DFT results

formula  symmetry  case  functional  remark  result
CoAg  Pm-3m, #221  -  LDA  -  density of states within about 0.2 eV of the Fermi level 1.135 states/eV per atom; spin polarisation near the Fermi level -73.34 %; largest spin moment on one atom 1.570 μB
MoOF₂  P4/mmm, #123  3 GPa  revPBE  -  density of states within about 0.2 eV of the Fermi level 0.697 states/eV per atom; mean Fermi velocity 4.056 10⁵ m/s
Nb₄VN₅  I4/mmm, #139  -  GGA-PBE  -  density of states within about 0.2 eV of the Fermi level 0.547 states/eV per atom; spin polarisation near the Fermi level 17.12 %
HfZrNbN₃  I4mm, #107  -  GGA-PBEsol  doubtful: the average over energy may be far from the value at the Fermi level itself, and can even change the other way  density of states within about 0.2 eV of the Fermi level 0.360 states/eV per atom
TiOCl  -  two-dimensional (2D) nanosheet  LDA  -  density of states within about 0.2 eV of the Fermi level 0.466 states/eV per atom
CsCl-type PdLi  -  -  GGA-PBEsol  -  density of states within about 0.2 eV of the Fermi level 0.355 states/eV per atom; mean Fermi velocity 7.347 10⁵ m/s
PdAu₃Ag  P3m1, #156  at the lattice parameters of PdAu₃In  GGA-PBE  -  density of states within about 0.2 eV of the Fermi level 0.340 states/eV per atom
Sn₂SiC  R3m, #160  -  r²SCAN+rVV10  -  density of states within about 0.2 eV of the Fermi level 0.410 states/eV per atom; mean Fermi velocity 7.297 10⁵ m/s